First-principles data

At the r2SCAN on r2SCAN+rVV10 geometries level, a surface O atom (bonded to H and Zr, and to Al of the adsorbate; 0.4 Å above the adsorbate-free surface's top heavy atom) beside intact adsorbed AlMe2(OiPr) on hydroxylated m-ZrO2(-111) slab with 4.5 bridge-bonded OH per nm² of surface (at a coverage of 0.75/nm²) (remark: a bond of the surface opens) shows a ground-state Bader charge of O of -1.40 e and a q_Bader(O) with the core hole (hole charge included) of -0.91 e.
At the HSE06+D3(BJ)//r2SCAN+rVV10 level, a single Re adatom on α-cristobalite SiO2(101) with 2.4 OSiMe3 and 2.4 OH per nm² (unreacted adsorbed state) (remark: the same calculation in r2SCAN+rVV10 missed its lab check; an atom lies within the surface; rests on an intact structure that is metastable against reacting with the surface) shows an E_b = E_slab + E_atom − E_slab+atom of 0.57 eV.
At the rev-vdW-DF2 level, the band of the antisymmetric W-O stretch of O bonded to Si and three W (the higher in wavenumber of 2 such; one mode per cell) at the reacting site after the step SiMe3(NMe2) → SiMe3* + NMe2* on W(110), with half a layer of O in threefold hollows (2×1) (1.1 nm² cell) (remark: the product may have lower forms) shows a ⟨d⟩ of the stretching bonds of 2.146 angstrom.
At the r2SCAN level, the gold interstitial (Au_i) in zinc-blende aluminium phosphide (space group #216) (remark: a lower state may be missing) shows a number of unpaired electrons in the +1 charge state of 0.0 and a number of unpaired electrons in the 0 charge state of 1.
According to ωB97X-D3(BJ), gaseous Nb(CH3)3F2 has a dipole moment μ of 0.01 D.
According to r2SCAN, a single O atom inserted into amorphous Pd80Si20 (arithmetic mean over the sampled cells, lowest-energy position) (remark: a learned potential made the glass) has a distance from O to the nearest host atom of 1.66 angstrom and a CN(O) of 4.
According to r2SCAN, Ta at the Σ7 symmetric tilt GB with (321) boundary plane and [-111] rotation axis in fcc Cu (solute on the Cu site 1.8 Å away from the interface plane, boundary area of 0.96 nm² per solute atom) (remark: this method missed its lab check) has an E_seg relative to a substitutional site in bulk Cu (negative if bound) of -0.58 eV.
At the ωB97X-D3(BJ) level, the protonolysis reaction AlF3 + CH3C(O)OH → Al(CH3C(O)O)F2 + HF in the gas phase shows an activation entropy at 298 K and 1 bar relative to the separated reactants on the singlet surface of -161.7 J/(mol K) and a ZPVE term in the enthalpy barrier for the singlet channel with respect to infinitely separated reactants of -0.1 kJ mol⁻¹.